Calculated properties

compound	system	method	remark	quadrupole coupling C_Q of ¹⁷O [MHz]
low-density a-InGaZnO4 model with ρ = 5.24 g·cm⁻³	O atom (bonded to 1 In, 1 Ga and 1 Zn; 2.29 Å from the defect) at interstitial H (charge -1; as a hydroxyl; nearest metals Zn at 2.4 Å, In at 2.7 Å, Zn at 2.8 Å, In at 2.9 Å and In at 2.9 Å)	HSE06 on r2SCAN geometries	such values missed their lab check; a learned potential made the glass; it may ionize in a larger cell; metals trap two of the electrons, and in HSE06 such forms are almost never as stable as charge +1	5.63